## AlN (wurtzite), La content 8.33% of cation sites, (0001) film, ε$_{xx}$ = ε$_{yy}$ = +2%, single SQS cell (Al$_{44}$La$_4$N$_{48}$)
LDA results
remark: not checked against measurements
static relative permittivity ε$_r$ normal to c at constant strain: 10.20
ε$_{zz}$ (static, z ∥ c) at constant strain: 12.40